Calculated properties

We ran rev-vdW-DF2//r2SCAN+rVV10 on the reaction C2H4(g) → C2H4* (addition to dangling bonds; one C atom bonds to each site) at two top atoms that face each other across a trough (bare C and bare C) on otherwise H-terminated diamond (110) surface (lateral cell area of 1.07 nm²) (remark: not checked against measurements) and found that its adsorption energy before reaction (negative if bound) is -0.14 eV and its reaction energy (from the separated reactants to the product) is -3.62 eV.